First-principles data

crystal	space group	theory	remark	mixing enthalpy with respect to Pm AuPS2 and Pm AuPSe2 [meV per atom]
Au2P2Se3S	Cm, no. 8	optB88-vdW	doubtful: the cell and its end members may not have kept one structure	15.58
Au2P2SeS3	Cm, no. 8	MS-B86bl	doubtful: it includes the strain energy of another functional's geometry	20.85